Calculated properties

At the vdW-DF-cx level, B20 CoSi [P213] (-3% biaxial strain in the (001) plane) shows a calculated bandgap energy of 0.00 eV.